Simulation summary

The reaction Hf* + 4 F* + 4 SiH4(g) → Hf vacancy + HfH4(g) + 4 SiH3F(g) at a top Hf atom (originally bonded to 6 F) on HfF4(-111) (1.78 nm² cell) was studied in RPBE//r2SCAN+rVV10 (remark: r2SCAN+rVV10 missed its lab check on which materials etch), where its overall reaction energy per atom removed equals 6.20 eV.

The band of the symmetric Si-H stretch of SiH3 bonded to Ge (one mode per cell) at the reacting site after the step Si2H6(g) → SiH3* + SiH3* (at two bonded surface atoms (bare Si and bare Ge)) on Si(110) covered with hydrogen except at the reacting site (1.3 nm² cell) was studied in rev-vdW-DF2 (remark: the product may have lower forms), where its harmonic wavenumber equals 2125 cm-1.